Simulation summary

An O atom (bonded to 2 Al at 1.69 to 1.74 Å with an angle of 143°; 2.0 Å into the amorphous Al2O3 from the interface) in a stack of amorphous Al2O3 on the (001) surface of SnO was studied in PBEsol ΔSCF on HSE06+D3(BJ) geometries (remark: atoms' shifts narrowly missed their lab check; one small model of the interface; includes this model's interface dipole), where its core-level O 1s binding-energy shift (relative to the mean line inside the SnO) equals -0.02 eV, its initial-state part of the O 1s shift (relative to the mean line inside the SnO) equals -1.60 eV and its final-state (screening) part of the O 1s shift (relative to the mean line inside the SnO) equals 1.58 eV.

Within r2SCAN ΔSCF, a pair made of an In-site vacancy and N substituting for O in InGaZnO4 in No. 10 (Ga and Zn ordered in rows, charge +2, on the In site with 6 O at 2.15 to 2.21 Å and the O site with 1 Ga at 1.94 Å and 3 In at 2.21 to 2.23 Å, atom: O with 1 N at 1.27 Å and 2 In at 2.38 to 2.45 Å, 1.3 Å from the defect) (remark: such values missed their lab check; less sure, as charge may have moved towards the hole) is found to have a core-level O 1s binding-energy shift (relative to the same site in the perfect crystal) of 3.48 eV, a core-level O 1s binding-energy shift (relative to the mean over O's sites in the perfect crystal) of 3.25 eV and a final-state (screening) part of the O 1s shift (relative to the same site in the perfect crystal) of 0.00 eV.

An O atom (bonded to 2 Si at 1.61 to 1.64 Å with an angle of 125°; 2.3 Å into the amorphous SiO2 from the SiO2/ZrO2 interface nearest the channel's lower face) in a stack of ZrO2/SiO2 gate stack on Si(001) was studied in r2SCAN ΔSCF on HSE06 geometries (remark: atoms' shifts narrowly missed their lab check; one small model of the interface), where its core-level O 1s binding-energy shift (relative to the mean line inside the amorphous SiO2 on the channel's upper face) equals -0.23 eV.

An O atom (neighbours Ga at 1.94 Å (which has 5 O), Zn at 1.96 Å (4 O), In at 2.21 Å (6 O), In at 2.25 Å (5 O); 2.45 Å from the defect) at an O vacancy (charge 0; the missing O was bonded to 3 In and 1 Zn; nearest metals In at 1.9 Å, In at 2.2 Å, Zn at 2.3 Å, In at 2.3 Å and Zn at 3.2 Å) in amorphous indium gallium zinc oxide with an atomic ratio of In:Ga:Zn = 4:2:3 was studied in HSE06 ΔSCF on r2SCAN geometries (remark: not checked against measurements; a learned potential made the glass; it may ionize in a larger cell), where its core-level O 1s binding-energy shift (relative to its element's mean in the defect-free film) equals -0.23 eV.

Within PBEsol ΔSCF on r2SCAN+rVV10 geometries, an O atom (in Cl2HMoO2; bonded to Mo; accepting an H bond from O) of reacted MoO2Cl2 (split into Cl2MoO (on Ge and H) and O (on Ge and Si)) on (100) surface of Si0.5Ge0.5 with each dimer capped by OH at silicon and H at germanium, the groups alternating sides along the row (coverage = 0.82/nm2) (remark: not checked against measurements; one random arrangement of the alloy; other products may be lower; less sure, as electrons probably drifted into a level that the hole pulls down) is found to have a core-level O 1s binding-energy shift (relative to O bonded to Mo in gaseous MoO2Cl2) of -2.76 eV.

An O atom (in C10H14IrO4; bonded to C and Ir; one of 4 alike) of the adsorbed product of the step Si-H* + Ir(acac)3 → Si-Ir(acac)2* + Hacac on Si(100)-(2×1), with one H on each dimer atom (coverage 0.85 per nm²) was studied in r2SCAN ΔSCF on r2SCAN+rVV10 geometries (remark: not checked against measurements; the product may have lower forms; less sure, as electrons probably drifted into a level that the hole pulls down), where its core-level O 1s binding-energy shift (relative to O bonded to C and Ir in gaseous Ir(acac)3) equals -0.10 eV and its final-state (screening) part of the O 1s shift (relative to O bonded to C and Ir in gaseous Ir(acac)3) equals -1.23 eV.

Within r2SCAN ΔSCF, an O interstitial in hexagonal La2O3 (charge 0, on the O site with 6 La at 2.73 Å, atom: O with 1 O at 1.46 Å and 4 La at 2.45 to 3.14 Å, part of the defect) (remark: such values missed their lab check) is found to have a core-level O 1s binding-energy shift (relative to the mean over O's sites in the perfect crystal) of 2.77 eV, an initial-state part of the O 1s shift (relative to the mean over O's sites in the perfect crystal) of 2.35 eV and a final-state (screening) part of the O 1s shift (relative to the mean over O's sites in the perfect crystal) of 0.42 eV.

An O atom (in C6H20HfN3O3Zr; bonded to H, Hf and Zr) of the adsorbed product of the step Hf-O-H* + Zr(NMe2)4 → Hf-O-Zr(NMe2)3* + HNMe2 (earlier: HfCl4 binds at O-H and loses Cl as HCl, then H2O replaces the grafted group's Cl with OH, releasing HCl (three times)) on α-cristobalite SiO2(101) with 4.9 single silanols per nm² (coverage 0.61 per nm²) was studied in HSE06 ΔSCF on r2SCAN+rVV10 geometries (remark: not checked against measurements; the product may have lower forms), where its core-level O 1s binding-energy shift (relative to O bonded to 2 H in gaseous H2O) equals -2.16 eV.